Calculations on the (100) facet of Na₂InGaSe₄ [I-4, #82] (10.1 Å thick film) with HSEsol yield a computed smallest direct gap of 2.455 eV.
Calculations on MgSnO₂ [Pmm2, #25] with r2SCAN+rVV10 yield a computed smallest direct gap of 2.157 eV.
Calculations on the (0001) facet of dibismuth triselenide [R-3c, #167] (9.7 Å thick film) with PBEsol yield a computed smallest direct gap of 0.961 eV. In the lab, bulk Bi2Se3 (tetradymite type, R-3m) shows a band gap of 0.28 eV.
Calculations on the (100) surface of BaCuBSe3 [C2/m] (15.4 Å film) with HSE06 (remark: doubtful: the cells may differ in a second way, such as a distortion that only some of them made, so their differences needn't come from the stated change) yield a computed smallest direct gap of 1.290 eV.